Calculated properties

## Ca2RhPdSn4 (Amm2), neutral Ca-on-Rh antisite, 32-atom cell, from the pure elements
r²SCAN+SOC results
remark: doubtful: it includes the strain energy of another functional's geometry
formation energy E$_{f}$: 2.14 eV

## Sc4In2Al2ON7 (Cm), middle pair
HSE06 results
calculated maximum bandgap in the neighbourhood of the Fermi energy: 1.918 eV
calculated energy gap between occupied and unoccupied states: 0.000 eV

## Zn$_{2}$In$_{2}$O$_{5}$ (zinc indium oxide) (R3m), (11-20)-oriented surface, 5.2 Å thick film
N12 results
ionization potential (IP): 5.35 eV

## GdSeO$_{3}$Cl (Pnma), phosphorus-for-oxygen substitution (2-fold site), on 1 of 12 sublattice sites
r²SCAN results
energy of substitution: 5.03 eV